Computed values

* Ga2O3 (P63/mmc), neutral Ar interstitial, 40-atom cell, O-rich: GGA-PBEsol ΔE_f 8.24 eV
* Ba5Cr5O14 (P-3m1), W(Cr) defect (site 3 of 3), site fraction 1/5: TASK (remark: not the ground state) M_tot per cell 10 Bohr magnetons, maximum site-projected spin moment 3.050 Bohr magnetons
* RbLiSe(100) surface (P4/nmm), d_slab = 11.4 Å: SCAN electron affinity (EA) 1.53 eV
* RuPt8(110) surface (I4/mmm), d_slab = 5.9 Å: vdW-DF-cx mean density of states in a window of roughly ±0.2 eV centred on E_F 1.683 states/eV per atom